Calculated properties

H2O adsorbed on the Ru(10-15) surface was studied in detailed balance with unit sticking on r2SCAN+rVV10//rev-vdW-DF2 (remark: the same calculation in rev-vdW-DF2 missed its lab check on binding energies), where its log10 of the desorption rate constant in s⁻¹ (200 °C) equals 4.9, its log10 of the desorption rate constant in s⁻¹ (300 °C) equals 6.6 and its log10 of the desorption rate constant in s⁻¹ (400 °C) equals 7.8.